{"formula": "α-lithium oxide(1 1 0)", "case": "Li2O-terminated, with Li2O beneath, from the bulk band edges", "xc": "r²SCAN", "electron affinity (EA) [eV]": -0.59}
{"formula": "BaGaN(2 0 -1)", "sg": "C2/m", "case": "Ba-terminated, with Ga beneath", "xc": "r²SCAN", "γ_surf [J/m2]": 0.88}
{"formula": "Sc3Cu4Ge4(1 2 1)", "sg": "Immm", "case": "Cu-terminated, with Ge beneath", "xc": "r²SCAN", "average surface stress (f_xx + f_yy)/2 (positive in tension) [N/m]": 1.3}
{"formula": "Y2(CN2)3 (yttrium carbodiimide)", "sg": "R-3c", "case": "(10-11) facet, CN2-terminated, with N beneath", "xc": "r²SCAN", "occupied surface-state level above the bulk VBM [eV]": 0.93, "average surface stress (f_xx + f_yy)/2 (positive in tension) [N/m]": 0.3}